Computed values

According to r2SCAN+rVV10, the etch step COF2(g) → COF (on 1 P) + F (on 1 Ga) (COF2 breaking its C-F bond) on clean GaP(110) slab (1.25 nm² slab cell) (remark: the saddle covers only a later part of the step) has a Bader charge of the reacting Ga atom at the transition state of 1.00 e, a Bader charge of the reacting P atom at the transition state of -0.35 e, a Bader charge of the reacting C atom at the transition state of 1.58 e and a Bader charge of the reacting F atom at the transition state of -0.65 e.